Computed values

When Sr₂RuSnO₆ (P4/mmm) is calculated with DFT (PBEsol), the electronic density of states near the Fermi level (within about 0.2 eV) is 0.412 states/eV per atom and the largest atomic spin magnetic moment is 0.000 μ_B.
When SnF₂Br₂ (Cmmm) (+1.2% equibiaxial strain in (010)) is calculated with hybrid DFT (HSE06), the calculated bandgap is 2.6 eV.
When ordered Sc₀.₂₅In₀.₇₅N (Cm) ((001) in-plane biaxial strain of +2.4%, no out-of-plane cell relaxation) is calculated with DFT (PBEsol), the mean nearest-neighbor separation is 2.157 angstrom, the shortest Sc–neighbor distance in the first coordination shell is 2.128 angstrom and the longest Sc–X distance (X = first-shell neighbor) is 2.136 angstrom.
When ScInSe₂Te (R3m) is calculated with DFT (PBE) (remark: doubtful: the gap is so narrow that the bands may be inverted), the hole effective mass (harmonic mean over directions) is 0.406 m_e.